First-principles data

According to r²SCAN, MgRh2PtB (space group P4/mmm) has a site moments (Rh) of 0.15 μB and a site moments (Pt) of 0.08 μB.
According to r2SCAN+SOC, C4H6N4 (space group #15) has a valence spin splitting of 0.00 meV, a valence spin splitting coefficient α of 0.00 eV Å, a conduction spin splitting of 0.00 meV and a conduction spin splitting coefficient α of 0.00 eV Å.
At the r²SCAN level, 12L-perovskite Ba4CeIr3O12 shows an electrons per atom (filled shells, Ir 5d) of 6.6, a band centre from the Fermi level (filled shells, Ir 5d) of -3.83 eV, an electrons per atom (filled shells, O 2p) of 4.9 and a band centre from the Fermi level (filled shells, O 2p) of -3.78 eV.
According to r²SCAN, CaCoSi3 (space group Cmmm) has a volume of 16.6 Å³ per atom.
According to HSE06, CaSi2B2O8 (space group P-1) has a calculated least direct gap of 8.40 eV and a calculated band gap with spin-orbit coupling of 8.03 eV.
According to r²SCAN, SrYGa (space group Cmcm) has an elastic constant (C44) of 14.9 GPa, an elastic constant (C55) of 33.7 GPa and an elastic constant (C66) of 23.3 GPa.
According to r²SCAN, KEu(SO4)2·H2O (space group #14) has a hole mass (at 2° from c) of 12 m_e, a hole mass (along b) of 12 m_e and a hole mass (at 2° from the normal to the bc plane) of 48 m_e.
According to r2SCAN+rVV10, Th4GeAsSe2 (space group #10) has a nearest neighbours (Th–Ge) of 2.95 Å, a nearest neighbours (Th–As) of 2.97 Å and a nearest neighbours (Th–Se) of 3.02 Å.